Pd₁₂Zr₂GeSi₃ (P6̄) | PET-OMAD-S (machine-learned potential) (remark: doubtful: the cell and its end members may not have kept one structure) | energy of mixing from Pd4GeSi and Pd4ZrSi in the P-6 structure: -11.45 meV/atom